{"compound": "Al3InSb4", "space_group": "Amm2, No. 38", "system": "[001] axis strained uniaxially by -1%", "method": "PET-OMAD-S (machine-learned potential)", "energy relative to the unstrained cell [meV/atom]": 0.452, "uniaxial stress, positive in tension [GPa]": -0.480}
{"compound": "scandium aluminate (ScAlO3)", "space_group": "R3c, No. 161", "system": "[0001] axis strained uniaxially by -2.4%", "method": "SevenNet-l3i5+D3(BJ) (machine-learned potential)", "energy relative to the unstrained cell [meV/atom]": 3.644, "uniaxial stress, positive in tension [GPa]": -4.856}
{"compound": "wurtzite magnesia", "system": "+2% isotropic strain within the (11-20) plane", "method": "PET-OMat-S (machine-learned potential)", "energy relative to the unstrained cell [meV/atom]": 5.094, "mean in-plane stress, positive in tension [GPa]": 3.468}
{"compound": "hexagonal cadmium telluride", "space_group": "P6_3mc, No. 186", "system": "-0.8% isotropic strain within the (0001) plane", "method": "SevenNet-l3i5+D3(BJ) (machine-learned potential)", "energy relative to the unstrained cell [meV/atom]": 0.897, "mean in-plane stress, positive in tension [GPa]": -0.520}
{"compound": "Al3As4Ga5Sb4", "space_group": "Cm, No. 8", "system": "[100] axis strained uniaxially by -1%", "method": "SevenNet-l3i5 (machine-learned potential)", "energy relative to the unstrained cell [meV/atom]": 0.585, "uniaxial stress, positive in tension [GPa]": -0.698}
{"compound": "carbon (C)", "space_group": "Fd-3m, No. 227", "system": "+2% isotropic strain within the (110) plane", "method": "GFN1-xTB (tight binding)", "energy relative to the unstrained cell [meV/atom]": 18.45, "mean in-plane stress, positive in tension [GPa]": 25.66}
{"compound": "Mo4SSe7", "space_group": "P3m1", "system": "-0.8% biaxial strain in the (0001) plane", "method": "SevenNet-l3i5+D3(BJ) (machine-learned potential)", "energy relative to the unstrained cell [meV/atom]": 1.676, "mean in-plane stress, positive in tension [GPa]": -1.726}
{"compound": "4H-copper", "system": "[11-20] axis strained uniaxially by +1.5%", "method": "GFN1-xTB (tight binding)", "energy relative to the unstrained cell [meV/atom]": 0.446, "uniaxial stress, positive in tension [GPa]": 0.818}
{"compound": "Hf3O8Zr", "space_group": "Amm2, No. 38", "system": "uniaxial [001] strain of +2%, laterally clamped", "method": "PBEsol", "energy relative to the unstrained cell [meV/atom]": 3.833, "uniaxial stress, positive in tension [GPa]": 5.894}
{"compound": "CuH3K", "space_group": "I4/mcm, No. 140", "system": "[110] axis strained uniaxially by -1.2%", "method": "r2SCAN", "remark": "doubtful: the cells may differ in a second way, such as a distortion that only some of them made, so their differences needn't come from the stated change", "energy relative to the unstrained cell [meV/atom]": -1.942, "uniaxial stress, positive in tension [GPa]": 0.550}
{"compound": "berthierite (FeS4Sb2)", "system": "[100] axis strained uniaxially by -2.4%", "method": "PET-OMat-S (machine-learned potential)", "energy relative to the unstrained cell [meV/atom]": 1.863, "uniaxial stress, positive in tension [GPa]": -1.238}
{"compound": "tungsten disulphide (WS2)", "system": "sheet, +0.75% in-plane biaxial strain", "method": "GFN1-xTB (tight binding)", "energy relative to the unstrained cell [meV/atom]": 1.432, "mean in-plane stress, positive in tension [N/m]": 1.020}
{"compound": "Ge9Si", "space_group": "I-4m2, No. 119", "system": "shear strain of +0.75% between the [100] and [001] directions", "method": "PBE", "energy relative to the unstrained cell [meV/atom]": 0.214, "shear stress [GPa]": 0.402}
{"compound": "Ge5Si", "space_group": "P3m1, No. 156", "system": "+2.25% isotropic strain within the (11-20) plane", "method": "PBEsol", "energy relative to the unstrained cell [meV/atom]": 11.04, "mean in-plane stress, positive in tension [GPa]": 3.348}
{"compound": "Fe3RuW2", "space_group": "Ama2, No. 40", "system": "-1% isotropic strain within the (010) plane", "method": "MACE-MPA-0 (machine-learned potential)", "energy relative to the unstrained cell [meV/atom]": 3.431, "mean in-plane stress, positive in tension [GPa]": -4.392}
{"compound": "AlB3Sb4", "space_group": "P-43m, No. 215", "system": "shear strain of +6.75% between the [001] and [110] directions", "method": "RPBE+D3(BJ)", "remark": "doubtful: it includes the strain energy of another functional's geometry", "energy relative to the unstrained cell [meV/atom]": 16.35}
{"compound": "indium monotelluride (InTe)", "system": "sheet, +2% in-plane biaxial strain", "method": "PBE", "energy relative to the unstrained cell [meV/atom]": 4.691, "mean in-plane stress, positive in tension [N/m]": 0.957}
{"compound": "WMoTe4", "space_group": "P-6m2", "system": "+1.6% biaxial strain in the (0001) plane", "method": "rev-vdW-DF2", "remark": "doubtful", "energy relative to the unstrained cell [meV/atom]": 5.692}
{"compound": "HgSeTeZn", "space_group": "Pmm2, No. 25", "system": "+0.5% isotropic strain within the (100) plane", "method": "PBE+D3", "energy relative to the unstrained cell [meV/atom]": 0.257, "mean in-plane stress, positive in tension [GPa]": 0.415}
{"compound": "HfSSe", "space_group": "P3m1, No. 156", "system": "shear strain of +2.25% between the [1-100] and [0001] directions", "method": "PBE+D3(BJ)", "energy relative to the unstrained cell [meV/atom]": 0.515, "shear stress [GPa]": 0.331}
{"compound": "wurtzite indium(III) nitride", "system": "[1-100] axis strained uniaxially by +1.5%", "method": "GFN1-xTB (tight binding)", "energy relative to the unstrained cell [meV/atom]": 1.019, "uniaxial stress, positive in tension [GPa]": 1.257}
{"compound": "Al2Ru", "space_group": "I4/mmm, No. 139", "system": "-0.5% isotropic strain within the (001) plane", "method": "PBE", "energy relative to the unstrained cell [meV/atom]": 0.719, "mean in-plane stress, positive in tension [GPa]": -1.599}
{"compound": "Bi4S3Te3", "space_group": "R3m, No. 160", "system": "[1-100] axis strained uniaxially by +1%", "method": "PET-MAD-S 1.6+D3(BJ) (machine-learned potential)", "energy relative to the unstrained cell [meV/atom]": 0.541, "uniaxial stress, positive in tension [GPa]": 0.580}
{"compound": "As6GaIn5", "space_group": "Pm, No. 6", "system": "+1.5% isotropic strain within the (010) plane", "method": "PBE", "energy relative to the unstrained cell [meV/atom]": 3.643, "mean in-plane stress, positive in tension [GPa]": 1.507}